First-principles data

According to r2SCAN + spin-orbit coupling, electrons in scheelite LuNbO4 [I41/a] has a thermopower S with 1e+18 carriers/cm³ at 600 K of -818 μV K⁻¹, a thermopower S with 1e+19 carriers/cm³ at 600 K of -619 μV K⁻¹, a thermopower S with 1e+20 carriers/cm³ at 600 K of -421 μV K⁻¹ and a thermopower S with 1e+21 carriers/cm³ at 600 K of -224 μV K⁻¹. According to HSE06 + spin-orbit coupling, n-type conduction in SrRh2Ga2 [Fddd] has a thermopower S with 1e+18 carriers/cm³ at 600 K of -76 μV K⁻¹, a thermopower S with 1e+19 carriers/cm³ at 600 K of -117 μV K⁻¹, a thermopower S with 1e+20 carriers/cm³ at 600 K of -244 μV K⁻¹ and a thermopower S with 1e+21 carriers/cm³ at 600 K of -127 μV K⁻¹.